First-principles data

Experiment gives C (Fd-3m) a band gap of 5.3 eV (diamond, 298 K). When carbon [Fd-3m] is calculated with LDA, the calculated bandgap is 4.31 eV. We ran r²SCAN on IrPdGe [P4/nmm] and found that its atomic volume is 15.8 Å³ per atom. When CSi3 [P3m1] (+1% uniaxial strain along [0001]) is calculated with PBE, the minimum optical phonon frequency ω_min at the Γ point (imaginary modes negative) is 139.8 cm-1. We ran PBE on Ga2Al5As7 [C2] (C2 order with 48% unlike pairs) and found that its hole eff. mass (directional harmonic avg.) is 0.201 mₑ. We ran PBE on ordered PtGe0.25Si0.75 [Cmc2_1] (+1% biaxial strain in the (001) plane) and found that its D(E) averaged from about 0.4 eV below to about 0.4 eV above EF is 0.272 states/eV per atom, its ΔE vs. the undeformed cell is 2.451 meV atom⁻¹ and its mean in-plane stress (negative in compression) is 2.412 GPa. We ran LAK on TeSe3 [P4/mmm] and found that its D(E) averaged from about 0.4 eV below to about 0.4 eV above EF is 0.543 states/eV per atom. We ran PBEsol on Li2CdSn [Fm-3m] and found that its minimum optical phonon frequency ω_min at the Γ point (imaginary modes negative) is 81.78 cm-1. When In2Ga2AlN5 [R3m] is calculated with RPBE, the conduction-band effective mass is 0.11 mₑ. When Al4HfZrC5 [R3m] (-2% biaxial strain in the (0001) plane) is calculated with PBEsol, the D(E) averaged from about 0.4 eV below to about 0.4 eV above EF is 0.155 states/eV per atom, the ΔE vs. the undeformed cell is 14.74 meV atom⁻¹ and the mean in-plane stress (negative in compression) is -10.33 GPa. We ran PBEsol on CuAl2CGe [P3m1] and found that its D(E) averaged from about 0.2 eV below to about 0.2 eV above EF is 0.251 states/eV per atom. We ran PET-OMat-S (machine-learned potential) on RuCu2Al [Fm-3m] (on the lattice of ZrCu2Al) and found that its minimum optical phonon frequency ω_min at the Γ point (imaginary modes negative) is 105.1 cm-1. We ran r2SCANh on Ga2ScB3N6 [R3] (at 3 GPa) and found that its calculated smallest valence-to-conduction band gap at the same k-point is 2.401 eV. We ran PBE0+D3(BJ)-ATM on Mg2CdZn2Te5 [Imm2] (-0.75% biaxial strain in the (010) plane) and found that its calculated smallest valence-to-conduction band gap at the same k-point is 3.028 eV. We ran PET-OMat-S (machine-learned potential) on RuCoNi2Si8 [P2/m] (-1.5% biaxial strain in the (001) plane) and found that its atomic volume is 13.5 Å³ per atom. When Si2GeN4 [P1] (-0.5% uniaxial strain along [010]) is calculated with LDA, the calculated smallest valence-to-conduction band gap at the same k-point is 3.910 eV. We ran PBEsol on CdSiN2 [R3m] (on the lattice of ZnSiN2) (remark: without LO-TO splitting) and found that its highest Γ-point phonon frequency is 1216 cm-1.